DFT results

We ran r2SCANh on Ti2TaO2N3 (space group Cmcm) and found that its heat of formation is -2.2 eV atom⁻¹. We ran r2SCAN+rVV10 on Al3SbO6 (space group P-3) and found that its heat of formation is -2.9 eV atom⁻¹. When Mg2HfAs (space group P4/nmm) is calculated with r2SCAN+rVV10, the heat of formation is -0.3 eV atom⁻¹. When TiMnAuP (space group P4/mmm) is calculated with r2SCAN+rVV10, the heat of formation is -0.5 eV atom⁻¹. When HgZnAs4 (space group C2) is calculated with r2SCAN+rVV10, the heat of formation is -0.1 eV atom⁻¹. We ran r2SCAN+U on BaMgVF6 (space group P21) and found that its heat of formation is -3.6 eV atom⁻¹. We ran r2SCAN meta-GGA on Y2MoN4 (space group Imma) and found that its heat of formation is -1.3 eV atom⁻¹. When Cu3AsP (space group Cmcm) is calculated with r2SCAN+rVV10, the heat of formation is 0.0 eV atom⁻¹.